Calculated properties

With HSE, we obtain for Ca_Al-H_i in α-aluminum oxide (R-3c) (charge +2, spin 1, about C1 symmetry, nucleus: Al with 6 O at 1.80 to 2.19 Å, 2.19 Å from the atom with the most spin) (remark: the isotropic part lacks core polarization) a ²⁷Al Fermi contact coupling A_iso of -11.6 MHz and a b(²⁷Al) = (A_∥ − A_iso)/2 of 0.26 MHz.
Calculations on C on N's site next to Hf on Al's site in wurtzite AlN (P63mc) (charge -1, spin 1/2, about Cs symmetry, nucleus: Al with 4 N at 1.90 to 1.94 Å, 2.95 Å from the atom with the most spin, mean of 2 alike) with HSE (remark: the isotropic part lacks core polarization) yield a ²⁷Al Fermi contact coupling A_iso of 17.9 MHz and a b(²⁷Al) = (A_∥ − A_iso)/2 of 10.2 MHz.